Simulation summary

Calculations on Rh6ZrCaSi4 in #191 with MACE-MPA-0 (machine-learned potential) yield a V/N of 16.0 A^3/atom.

Calculations on AgNiY2Mg in #65 (+4.5% biaxial strain in the (100) plane) with optB88-vdW yield a calculated electronic band gap of 0.00 eV.

With DFT (PBE), we obtain for trigonal selenium in #152 (remark: without LO-TO splitting) a top zone-centre optical mode of 230 1/cm. When it is measured, the highest zone-centre phonon is 237 cm⁻¹ (trigonal, A1 Raman).

Calculations on Cd5S2SeTe2 in #160 (-1% biaxial strain in the (0001) plane) with DFT (PBEsol) yield a perpendicular strain ε_⊥ along the (0001) normal of 0.928 %.

With SevenNet-l3i5+D3(BJ) (machine-learned potential), we obtain for SnZn4GeSi2N8 in #1 (-3% uniaxial strain along [100]) an E_strained − E_unstrained of 9.135 meV atom⁻¹ and an applied uniaxial stress (σ > 0 for tension) of -8.359 GPa.

Calculations on RuHfSn2O6 in #12 with LAK yield an electronic density of states near the Fermi level (within about 0.2 eV) of 0.165 states/eV per atom, a spin polarisation in the vicinity of the Fermi level of -99.27 % and a maximum spin magnetic moment on a single atom of 1.400 Bohr magnetons.

With vdW-DF-cx, we obtain for SnGeSeTe in R3m a calculated electronic band gap of 0.48 eV.

With revPBE, we obtain for CsHgSb in P63/mmc a calculated electronic band gap of 0.00 eV.

With MACE-MPA-0+D3(BJ) (machine-learned potential), we obtain for MnMgTe2 in #115 (+2.4% uniaxial strain along [001]) a highest phonon frequency at q = 0 for the cell used in the calculation of 254.9 1/cm, an E_strained − E_unstrained of 1.106 meV atom⁻¹ and an applied uniaxial stress (σ > 0 for tension) of 0.494 GPa.

With DFT (r2SCAN), we obtain for Ta4GeC3 in #215 an electronic density of states near the Fermi level (within about 0.2 eV) of 0.337 states/eV per atom, a polycrystalline shear modulus in the Voigt-Reuss-Hill approximation of 26.22 GPa, a modulus of elasticity (Hill average) of 75.04 GPa, an elastic stiffness c11 of 262.8 GPa, an elastic stiffness c12 of 141.3 GPa and an elastic stiffness c44 of 13.74 GPa.

Calculations on hafnium diselenide (HfSe2) in #137 (at 1.5 GPa) with DFT (PBE) yield a relative change in volume ΔV/V_0 of -1.825 %.

With GFN1-xTB (tight binding), we obtain for ordered PbS0.25Se0.75 in #123 (-1.5% uniaxial strain along [001]) an E_strained − E_unstrained of 5.286 meV atom⁻¹ and an applied uniaxial stress (σ > 0 for tension) of -4.641 GPa.